| formula | symmetry | method | remark | computed smallest direct gap [eV] |
|---|---|---|---|---|
| In2TeMoO8 | Cmmm | DFT-HSE06 | doubtful: the cell's symmetry or starting geometry may have kept it from a lower structure | 0.958 |